First-principles data

polar orthorhombic (Pca21) ZrO₂ with Ca on 6.25% of the cation sites and compensating vacancies on 3.12% of the O sites, (001) film at 0% biaxial strain, one quasi-random Zr30Ca2O62 cell, uniform polarization reversal with oxygen crossing the cation planes, through Pbcm
functional: HSE06 on r²SCAN+rVV10 geometries
remark: not checked against measurements; the polar phase is strongly distorted
switching barrier: 188.6 meV per formula unit